r2SCAN meta-GGA gives the 119Sn Mössbauer spectrum of SnPd2Mg3 (#65) an isomer shift against CaSnO3 or SnO2 (Sn) of 1.77 mm/s, a quadrupole splitting (Sn) of -0.90 mm/s, a field gradient Vzz (Sn) of 10.3 ×10²¹ V/m² and a field gradient's asymmetry (Sn) of 0.60.

r2SCAN meta-GGA predicts that Hf3FeAl3Ge2 (P-62m) has a magnetic moment of 0.00 μB/atom.

r2SCAN meta-GGA predicts that ZnTi6As2 (#189) has a volume of 16.0 Å³/atom.

r²SCAN+rVV10 gives PaNBr (#166) a quadrupole coupling size (Br) of 24.6 MHz and a highest NQR line (Br) of 12.3 MHz.